At the r²SCAN level, Ba$_2$Hf$_2$ZrO$_8$ (space group C2/m, no. 12) shows a Debye characteristic temperature from elastic data of 332.0 K.
According to HSE06, K$_2$HfZrO$_6$ (space group Cm, no. 8) has a Debye characteristic temperature from elastic data of 415.2 K.
According to PBEsol, La$_2$Rh$_2$Ga (space group Cmce, no. 64) has a Debye characteristic temperature from elastic data of 166.6 K.
At the PET-MAD-S 1.6 (machine-learned potential) level, NaCa3Ta4N8 (space group R-3m) shows a Debye characteristic temperature from elastic data of 570.5 K.